DFT results

Calculations on In₅AsSb₄ [R3m, #160] (biaxially strained by +1.5% in the (0001) plane) with r2SCAN yield an ε_⊥ (normal to the (0001) plane) of -0.870 %.

With SOGGA, we obtain for Ti4Cu3 [I4/mmm] a near-Fermi-level density of states (DOS, window half-width ≈ 0.2 eV) of 0.614 states/eV per atom.

Calculations on tetragonal silver gallium disulfide (biaxially strained by +2.4% in the (100) plane) with PET-MAD-S 1.6+D3(BJ) (machine-learned potential) yield an elastic strain energy of 4.172 meV per atom and a mean in-plane stress σ_∥ (positive = tensile) of 1.271 GPa.

Calculations on KSrSb [P4/nmm] with r2SCAN yield a ΔE_f of -0.94 eV/atom.

With rVV10, we obtain for Ni₂BrCl₃ [P1̄, #2] (ordered, space group P1̄, 50% unlike pairs) (remark: doubtful: it relaxed to a cell whose proportions differ from the given one's by over 8%) a ΔE_f of -0.63 eV/atom.

With PBEsol, we obtain for scandium(III) bromide [P6₃/m, #176] a directional harmonic mean hole mass ⟨1/m_h*⟩⁻¹ of 0.628 m0, a G_Hill of 6.61 GPa, a Young's modulus (Voigt–Reuss–Hill average) of 16.06 GPa, a C11 of 6.41 GPa and a C12 of 1.59 GPa.

Calculations on CSe [Pnma, #62] (under 0.5 GPa) with HSE06+D3 yield a calculated direct band gap of 3.883 eV and a median photon energy of the optical transitions of 6.305 eV.

With PET-OMat-S (machine-learned potential), we obtain for Zr₃Fe₂Cu [Cmmm, #65] a K_0 of 127 GPa.

Calculations on nickel orthogermanate [Fd3̄m, #227] with mBEEF yield an average volume per atom of 10.0 A^3/atom.

With PBEsol, we obtain for CuHfN₂ [I4₁/amd, #141] an average volume per atom of 11.2 A^3/atom.

Calculations on Sc₂GaSb [Cmcm, #63] (-1.2% [001] uniaxial strain) with r2SCAN (remark: doubtful: the k-mesh, or the interpolation on it, may be too coarse) yield a minimum distance from Sc to its nearest neighbors of 2.842 Å.

With PBEsol, we obtain for D0a NbNi₃ (-2% [100] uniaxial strain) a calculated band gap E_g of 0.00 eV.